r2SCAN run on Pt5GaP [P4/mmm, No. 123], neutral Ga on the Pt site (Ga_Pt) (11-fold site), simulation box of 28 atoms finished: maximum host-atom displacement = 0.316 Å
r2SCAN run on Zr2Cu2Si2AsP [P4mm], neutral Cu interstitial, 32-atom cell finished: maximum host-atom displacement = 0.188 Å
r2SCAN run on Ca2Pd3Sb4 [I4/mmm], neutral Pd interstitial, 36-atom cell (remark: doubtful: the result may have an error that comes from the set-up or the analysis) finished: maximum host-atom displacement = 2.451 Å
r2SCAN run on Cd3HgSe3Te [P3m1, No. 156], neutral interstitial Cd (Cd_i), simulation box of 32 atoms finished: maximum host-atom displacement = 2.811 Å
r2SCAN run on Ca5Ge3 [I4/mcm, No. 140], neutral interstitial He (He_i), simulation box of 32 atoms finished: maximum host-atom displacement = 0.060 Å
r2SCAN run on Au8CuSn2 [Immm], neutral C interstitial, 33-atom cell finished: maximum host-atom displacement = 0.733 Å
r2SCAN run on Co5NiSe8 [I-4m2], neutral O interstitial, 28-atom cell finished: maximum host-atom displacement = 0.354 Å
r2SCAN run on Rb2KAu3Bi2 [R-3m, No. 166], neutral interstitial Au (Au_i), simulation box of 32 atoms finished: maximum host-atom displacement = 0.581 Å
r2SCAN run on Al2S3 [R-3, No. 148], neutral interstitial Li (Li_i), simulation box of 70 atoms finished: maximum host-atom displacement = 0.163 Å
r2SCAN run on Mg5Zn3O8 [F222], neutral F interstitial, 32-atom cell finished: maximum host-atom displacement = 0.911 Å
r2SCAN run on Sn7Si9 [Cm, No. 8], neutral Sn-site vacancy (V_Sn) (site 5 of 7), simulation box of 48 atoms finished: maximum host-atom displacement = 2.108 Å
r2SCAN run on Ta7NbC4 [P3m1, No. 156], neutral interstitial Nb (Nb_i), simulation box of 48 atoms finished: maximum host-atom displacement = 0.252 Å